Computed values

crystal  case  method  remark  Ru 3d5/2 core-level binding energy relative to E_F (calibrated against one experimental peak) [eV]  Ru 3d5/2 binding energy shift relative to the substrate peak [eV]
H_fcc/Ru(0001) at θ_H = 1  surface Ru atom (bonded to 3 H and 9 Ru, and to C of the adsorbate; 0.4 Å above the adsorbate-free surface's top heavy atom) beside intact adsorbed CF2, adsorbed at a surface density of 0.99 × 10¹⁴ per cm²  RPBE ΔSCF on r²SCAN+rVV10 geometries  its lab check passed, but had no case like this; at best metastable, as a reacted form is lower; a bond of the surface opens  280.09  0.10